First-principles data

Task: estimate the HSE06 hybrid DFT result for the complex formed by sulfur replacing oxygen and lithium replacing gallium in beta-gallia (charge +1, spin 1/2, on the Ga site with 4 O at a mean 1.84 Å and the O site with 3 Ga at a mean 1.91 Å, about C1 symmetry, nucleus: Ga with 5 O at 1.93 to 2.07 Å and 1 S at 2.38 Å, 2.38 Å from the atom with the most spin) (remark: this charge is never the stable one; the sign means little, as η is near 1).
Answer: ⁶⁹Ga quadrupolar coupling constant C<sub>Q</sub> 8.78 MHz and EFG asymmetry parameter η 0.97